DFT results

cubic CoSi (space group No. 198), unsupported Ø 0.59 nm nanowire with [111] axial orientation, made, 20 atoms per repeat, as Co10Si10, 300 K, current along the wire / DFT-r2SCAN (remark: not checked against measurements; a lower magnetic state may have been missed; magnetic here, unlike the bulk, perhaps spuriously) / ballistic conductance G_b 1.12 G₀ / specific ballistic conductance G_b/A 0.312 ×10¹⁵ S/m² / ballistic conductance per area normalized to the bulk value 4.63 / conductivity relative to bulk at the same constant relaxation time 7.89 / majority-spin ballistic conductance fraction G_maj/(G_maj + G_min) 1.0 %
cubic CoAl (space group No. 221), unsupported Ø 0.84 nm nanowire with [111] axial orientation, made, 24 atoms per repeat, as Al12Co12, 300 K, current along the wire / r2SCAN on rescaled PBEsol geometries (remark: not checked against measurements) / ballistic conductance G_b 3.50 G₀ / specific ballistic conductance G_b/A 0.492 ×10¹⁵ S/m² / ballistic conductance per area normalized to the bulk value 1.30 / conductivity relative to bulk at the same constant relaxation time 0.785 / majority-spin ballistic conductance fraction G_maj/(G_maj + G_min) 57 %
cubic W (space group No. 229), unsupported Ø 1.04 nm nanowire with [110] axial orientation, made, 24 atoms per repeat, 300 K, current along the wire / PBEsol on rescaled r2SCAN geometries (remark: not checked against measurements) / ballistic conductance G_b 6.95 G₀ / specific ballistic conductance G_b/A 0.637 ×10¹⁵ S/m² / ballistic conductance per area normalized to the bulk value 0.702 / conductivity relative to bulk at the same constant relaxation time 0.250 / majority-spin ballistic conductance fraction G_maj/(G_maj + G_min) 48 %
cubic Pt (space group No. 225), unsupported Ø 0.98 nm nanowire with [110] axial orientation, made, 14 atoms per repeat, 300 K, current along the wire / r2SCAN on rescaled PBEsol geometries (remark: not checked against measurements) / ballistic conductance G_b 12.8 G₀ / specific ballistic conductance G_b/A 1.29 ×10¹⁵ S/m² / ballistic conductance per area normalized to the bulk value 0.633 / conductivity relative to bulk at the same constant relaxation time 0.523
tetragonal CuAl2 (space group No. 140), unsupported Ø 0.65 nm nanowire with [001] axial orientation, made, 11 atoms per repeat, as Al7Cu4, 300 K, current along the wire / PBEsol on rescaled r2SCAN geometries (remark: not checked against measurements; partly reconstructed from the ideal cut) / ballistic conductance G_b 2.76 G₀ / specific ballistic conductance G_b/A 0.646 ×10¹⁵ S/m² / ballistic conductance per area normalized to the bulk value 0.565 / conductivity relative to bulk at the same constant relaxation time 0.368
cubic RhSi (space group No. 198), unsupported Ø 0.45 nm nanowire with [111] axial orientation, made, 10 atoms per repeat, as Rh5Si5, 300 K, current along the wire / RPBE on rescaled r2SCAN geometries (remark: not checked against measurements; partly reconstructed from the ideal cut; very sensitive to the Fermi level) / ballistic conductance G_b 1.28 G₀ / specific ballistic conductance G_b/A 0.610 ×10¹⁵ S/m² / ballistic conductance per area normalized to the bulk value 5.81 / conductivity relative to bulk at the same constant relaxation time 7.06
PtAl (space group P213), free-standing 1.5 nm diameter [110] nanowire, 84 atoms per repeat, as Al42Pt42, 300 K, current along the wire / PBEsol on rescaled r2SCAN geometries (remark: not checked against measurements; functionals differ widely on its moments; the k-mesh may miscount a channel) / ballistic conductance G_b 4.29 G₀ / specific ballistic conductance G_b/A 0.189 ×10¹⁵ S/m² / ballistic conductance per area normalized to the bulk value 0.933 / conductivity relative to bulk at the same constant relaxation time 0.377
TiAl (space group P4/mmm), free-standing 0.63 nm diameter [001] nanowire, indices of the four-atom cell, 8 atoms per repeat, as Al4Ti4, 300 K, current along the wire / DFT-r2SCAN (remark: not checked against measurements; magnetic here, unlike the bulk, perhaps spuriously) / ballistic conductance G_b 2.31 G₀ / specific ballistic conductance G_b/A 0.565 ×10¹⁵ S/m² / ballistic conductance per area normalized to the bulk value 0.795 / conductivity relative to bulk at the same constant relaxation time 0.921 / majority-spin ballistic conductance fraction G_maj/(G_maj + G_min) 65 %
ZrN (space group Fm-3m), free-standing 0.61 nm diameter [110] nanowire, 8 atoms per repeat, as Zr4N4, 300 K, current along the wire / DFT-r2SCAN (remark: not checked against measurements; magnetic here, unlike the bulk, perhaps spuriously; very sensitive to the Fermi level) / ballistic conductance G_b 1.21 G₀ / specific ballistic conductance G_b/A 0.317 ×10¹⁵ S/m² / ballistic conductance per area normalized to the bulk value 0.281 / conductivity relative to bulk at the same constant relaxation time 0.0911 / proportion of the ballistic conductance G_bal in the spin channel with the higher transmission 50 %
orthorhombic TiSi (space group No. 62), unsupported Ø 0.48 nm nanowire with [001] axial orientation, made, 6 atoms per repeat, as Ti3Si3, 300 K, current along the wire / PBEsol on rescaled r2SCAN geometries (remark: not checked against measurements; partly reconstructed from the ideal cut; functionals differ widely on its moments) / ballistic-limit conductance (chemical potential shift Δμ = -0.2 eV) 2.20 G₀ / ballistic-limit conductance (chemical potential shift Δμ = -0.1 eV) 2.03 G₀ / ballistic-limit conductance (chemical potential shift Δμ = +0.1 eV) 1.99 G₀ / ballistic-limit conductance (chemical potential shift Δμ = +0.2 eV) 1.98 G₀
Ag (space group Fm-3m), free-standing 0.57 nm diameter [100] nanowire, 6 atoms per repeat, 300 K, current along the wire / DFT-r2SCAN (remark: not checked against measurements; very sensitive to the Fermi level) / ballistic conductance G_b 2.34 G₀ / specific ballistic conductance G_b/A 0.717 ×10¹⁵ S/m² / ballistic conductance per area normalized to the bulk value 0.838 / conductivity relative to bulk at the same constant relaxation time 0.649
MoSi2 (space group I4/mmm), free-standing 1.26 nm diameter [100] nanowire, 30 atoms per repeat, as Mo10Si20, 300 K, current along the wire / RPBE on rescaled r2SCAN geometries (remark: not checked against measurements) / ballistic conductance G_b 5.39 G₀ / specific ballistic conductance G_b/A 0.328 ×10¹⁵ S/m² / ballistic conductance per area normalized to the bulk value 2.94 / conductivity relative to bulk at the same constant relaxation time 1.59
TaSi2 (space group P6222), free-standing 0.48 nm diameter [2-1-10] nanowire, 6 atoms per repeat, as Ta2Si4, 300 K, current along the wire / PBEsol + non-self-consistent spin-orbit coupling on rescaled r2SCAN geometries (remark: not checked against measurements; partly reconstructed from the ideal cut) / ballistic-limit conductance (chemical potential shift Δμ = -0.2 eV) 0.999 G₀ / ballistic-limit conductance (chemical potential shift Δμ = -0.1 eV) 0.976 G₀ / ballistic-limit conductance (chemical potential shift Δμ = +0.1 eV) 2.36 G₀ / ballistic-limit conductance (chemical potential shift Δμ = +0.2 eV) 2.98 G₀
tetragonal NbP (space group No. 109), unsupported Ø 0.99 nm nanowire with [100] axial orientation, made, 16 atoms per repeat, as Nb8P8, 300 K, current along the wire / RPBE on rescaled r2SCAN geometries (remark: not checked against measurements; another spin state competes) / ballistic conductance G_b 3.74 G₀ / specific ballistic conductance G_b/A 0.374 ×10¹⁵ S/m² / ballistic conductance per area normalized to the bulk value 6.03 / conductivity relative to bulk at the same constant relaxation time 2.65 / majority-spin ballistic conductance fraction G_maj/(G_maj + G_min) 71 %
hexagonal Os (space group No. 194), unsupported Ø 1.53 nm nanowire with [2-1-10] axial orientation, made, 36 atoms per repeat, 300 K, current along the wire / DFT-r2SCAN (remark: not checked against measurements) / ballistic conductance G_b 33.7 G₀ / specific ballistic conductance G_b/A 1.42 ×10¹⁵ S/m² / ballistic conductance per area normalized to the bulk value 1.21 / conductivity relative to bulk at the same constant relaxation time 0.824
cubic RuSi (space group No. 221), unsupported Ø 0.55 nm nanowire with [110] axial orientation, made, 8 atoms per repeat, as Ru4Si4, 300 K, current along the wire / PBEsol on rescaled r2SCAN geometries (remark: not checked against measurements) / ballistic-limit conductance (chemical potential shift Δμ = -0.2 eV) 3.73 G₀ / ballistic-limit conductance (chemical potential shift Δμ = -0.1 eV) 3.17 G₀ / ballistic-limit conductance (chemical potential shift Δμ = +0.1 eV) 2.41 G₀ / ballistic-limit conductance (chemical potential shift Δμ = +0.2 eV) 4.39 G₀
Mo2N (space group I41/amd), free-standing 0.59 nm diameter [001] nanowire, 18 atoms per repeat, as Mo12N6, 300 K, current along the wire / DFT-r2SCAN (remark: not checked against measurements; gapped, so only thermal carriers conduct and the value is very unsure) / ballistic conductance G_b 0.0381 G₀ / specific ballistic conductance G_b/A 0.0109 ×10¹⁵ S/m² / ballistic conductance per area normalized to the bulk value 0.0127 / conductivity relative to bulk at the same constant relaxation time 0.0051
cubic Au (space group No. 225), unsupported Ø 0.99 nm nanowire with [111] axial orientation, made, 31 atoms per repeat, 300 K, current along the wire / PBEsol + non-self-consistent spin-orbit coupling on rescaled r2SCAN geometries (remark: not checked against measurements) / ballistic-limit conductance (chemical potential shift Δμ = -0.2 eV) 3.26 G₀ / ballistic-limit conductance (chemical potential shift Δμ = -0.1 eV) 5.57 G₀ / ballistic-limit conductance (chemical potential shift Δμ = +0.1 eV) 6.02 G₀ / ballistic-limit conductance (chemical potential shift Δμ = +0.2 eV) 5.30 G₀
hexagonal Co (space group No. 194), unsupported Ø 0.46 nm nanowire with [2-1-10] axial orientation, made, 4 atoms per repeat, 300 K, current along the wire / RPBE on rescaled PBEsol geometries (remark: not checked against measurements) / ballistic conductance G_b 4.36 G₀ / specific ballistic conductance G_b/A 1.91 ×10¹⁵ S/m² / ballistic conductance per area normalized to the bulk value 1.79 / conductivity relative to bulk at the same constant relaxation time 1.75 / majority-spin ballistic conductance fraction G_maj/(G_maj + G_min) 34 %
tetragonal WSi2 (space group No. 139), unsupported Ø 1.26 nm nanowire with [110] axial orientation, made, 42 atoms per repeat, as W14Si28, 300 K, current along the wire / PBEsol on rescaled r2SCAN geometries (remark: not checked against measurements; functionals differ widely on its moments; its moments gain little, and may vanish with more k-points; the k-mesh may miscount a channel; very sensitive to the Fermi level) / ballistic conductance G_b 3.06 G₀ / specific ballistic conductance G_b/A 0.192 ×10¹⁵ S/m² / ballistic conductance per area normalized to the bulk value 1.39 / conductivity relative to bulk at the same constant relaxation time 0.241
hexagonal Ru (space group No. 194), unsupported Ø 0.94 nm nanowire with [10-10] axial orientation, made, 24 atoms per repeat, 300 K, current along the wire / PBEsol + non-self-consistent spin-orbit coupling on rescaled r2SCAN geometries (remark: not checked against measurements; functionals differ widely on its moments) / ballistic-limit conductance (chemical potential shift Δμ = -0.2 eV) 5.42 G₀ / ballistic-limit conductance (chemical potential shift Δμ = -0.1 eV) 5.97 G₀ / ballistic-limit conductance (chemical potential shift Δμ = +0.1 eV) 6.16 G₀ / ballistic-limit conductance (chemical potential shift Δμ = +0.2 eV) 4.85 G₀
hexagonal TaN (space group No. 187), unsupported Ø 0.99 nm nanowire with [10-10] axial orientation, made, 36 atoms per repeat, as Ta18N18, 300 K, current along the wire / RPBE on rescaled r2SCAN geometries (remark: not checked against measurements; another spin state competes) / ballistic-limit conductance (chemical potential shift Δμ = -0.2 eV) 3.50 G₀ / ballistic-limit conductance (chemical potential shift Δμ = -0.1 eV) 1.93 G₀ / ballistic-limit conductance (chemical potential shift Δμ = +0.1 eV) 2.41 G₀ / ballistic-limit conductance (chemical potential shift Δμ = +0.2 eV) 2.64 G₀
tetragonal TaAs (space group No. 109), unsupported Ø 1.28 nm nanowire with [110] axial orientation, made, 36 atoms per repeat, as Ta18As18, 300 K, current along the wire / DFT-r2SCAN (remark: not checked against measurements; partly reconstructed from the ideal cut; the k-mesh may miscount a channel) / ballistic-limit conductance (chemical potential shift Δμ = -0.2 eV) 4.92 G₀ / ballistic-limit conductance (chemical potential shift Δμ = -0.1 eV) 4.35 G₀ / ballistic-limit conductance (chemical potential shift Δμ = +0.1 eV) 4.01 G₀ / ballistic-limit conductance (chemical potential shift Δμ = +0.2 eV) 3.06 G₀
cubic Rh (space group No. 225), unsupported Ø 1.21 nm nanowire with [100] axial orientation, made, 32 atoms per repeat, 300 K, current along the wire / DFT-r2SCAN (remark: not checked against measurements; magnetic here, unlike the bulk, perhaps spuriously; functionals differ widely on its moments) / ballistic-limit conductance (chemical potential shift Δμ = -0.2 eV) 11.2 G₀ / ballistic-limit conductance (chemical potential shift Δμ = -0.1 eV) 12.7 G₀ / ballistic-limit conductance (chemical potential shift Δμ = +0.1 eV) 14.5 G₀ / ballistic-limit conductance (chemical potential shift Δμ = +0.2 eV) 13.7 G₀
cubic Nb (space group No. 229), unsupported Ø 0.65 nm nanowire with [100] axial orientation, made, 6 atoms per repeat, 300 K, current along the wire / DFT-r2SCAN (remark: not checked against measurements; magnetic here, unlike the bulk, perhaps spuriously; functionals differ widely on its moments; its moments gain little, and may vanish with more k-points) / ballistic conductance G_b 6.17 G₀ / specific ballistic conductance G_b/A 1.44 ×10¹⁵ S/m² / ballistic conductance per area normalized to the bulk value 0.757 / conductivity relative to bulk at the same constant relaxation time 0.890 / proportion of the ballistic conductance G_bal in the spin channel with the higher transmission 50 %
cubic Al3Sc (space group No. 221), unsupported Ø 1.73 nm nanowire with [100] axial orientation, made, 56 atoms per repeat, as Al42Sc14, 300 K, current along the wire / RPBE on rescaled r2SCAN geometries (remark: not checked against measurements) / ballistic-limit conductance (chemical potential shift Δμ = -0.2 eV) 10.9 G₀ / ballistic-limit conductance (chemical potential shift Δμ = -0.1 eV) 10.5 G₀ / ballistic-limit conductance (chemical potential shift Δμ = +0.1 eV) 10.0 G₀ / ballistic-limit conductance (chemical potential shift Δμ = +0.2 eV) 11.6 G₀
orthorhombic IrSi (space group No. 62), unsupported Ø 0.47 nm nanowire with [010] axial orientation, made, 4 atoms per repeat, as Ir2Si2, 300 K, current along the wire / RPBE on rescaled r2SCAN geometries (remark: not checked against measurements) / ballistic-limit conductance (chemical potential shift Δμ = -0.2 eV) 1.03 G₀ / ballistic-limit conductance (chemical potential shift Δμ = -0.1 eV) 1.02 G₀ / ballistic-limit conductance (chemical potential shift Δμ = +0.1 eV) 1.97 G₀ / ballistic-limit conductance (chemical potential shift Δμ = +0.2 eV) 2.01 G₀
tetragonal TaP (space group No. 109), unsupported Ø 0.65 nm nanowire with [110] axial orientation, made, 10 atoms per repeat, as Ta5P5, 300 K, current along the wire / RPBE on rescaled r2SCAN geometries (remark: not checked against measurements; partly reconstructed from the ideal cut) / ballistic-limit conductance (chemical potential shift Δμ = -0.2 eV) 3.99 G₀ / ballistic-limit conductance (chemical potential shift Δμ = -0.1 eV) 3.98 G₀ / ballistic-limit conductance (chemical potential shift Δμ = +0.1 eV) 2.99 G₀ / ballistic-limit conductance (chemical potential shift Δμ = +0.2 eV) 2.98 G₀
hexagonal WC (space group No. 187), unsupported Ø 0.85 nm nanowire with [2-1-10] axial orientation, made, 16 atoms per repeat, as W8C8, 300 K, current along the wire / DFT-r2SCAN (remark: not checked against measurements; magnetic here, unlike the bulk, perhaps spuriously; functionals differ widely on its moments; its moments gain little, and may vanish with more k-points; another spin state competes) / ballistic conductance G_b 5.02 G₀ / specific ballistic conductance G_b/A 0.678 ×10¹⁵ S/m² / ballistic conductance per area normalized to the bulk value 2.56 / conductivity relative to bulk at the same constant relaxation time 3.02 / majority-spin ballistic conductance fraction G_maj/(G_maj + G_min) 54 %
Al (space group Fm-3m), free-standing 1.27 nm diameter [111] nanowire, 55 atoms per repeat, 300 K, current along the wire / RPBE on rescaled r2SCAN geometries (remark: not checked against measurements) / ballistic-limit conductance (chemical potential shift Δμ = -0.2 eV) 11.2 G₀ / ballistic-limit conductance (chemical potential shift Δμ = -0.1 eV) 11.2 G₀ / ballistic-limit conductance (chemical potential shift Δμ = +0.1 eV) 12.9 G₀ / ballistic-limit conductance (chemical potential shift Δμ = +0.2 eV) 15.2 G₀
hexagonal Pd2Si (space group No. 189), unsupported Ø 0.45 nm nanowire with [0001] axial orientation, made, 4 atoms per repeat, as Pd2Si2, 300 K, current along the wire / PBEsol on rescaled r2SCAN geometries (remark: not checked against measurements; partly reconstructed from the ideal cut; gapped, so only thermal carriers conduct and the value is very unsure) / ballistic conductance G_b 0.0012 G₀ / specific ballistic conductance G_b/A 0.0006 ×10¹⁵ S/m² / ballistic conductance per area normalized to the bulk value 0.0012 / conductivity relative to bulk at the same constant relaxation time 0.0002
cubic Ta (space group No. 229), unsupported Ø 0.98 nm nanowire with [111] axial orientation, made, 12 atoms per repeat, 300 K, current along the wire / PBEsol + non-self-consistent spin-orbit coupling on rescaled r2SCAN geometries (remark: not checked against measurements; functionals differ widely on its moments) / ballistic conductance G_b 11.3 G₀ / specific ballistic conductance G_b/A 1.17 ×10¹⁵ S/m² / ballistic conductance per area normalized to the bulk value 0.647 / conductivity relative to bulk at the same constant relaxation time 0.398